Calculated properties

crystal & symmetry & case & theory & defect formation energy [eV] \\
\hline
intermetallic Ba$_2$Sr$_7$ & No. 164 & neutral vacancy on the barium sublattice, 36-atom cell, Ba-rich & r2SCAN & 0.93 \\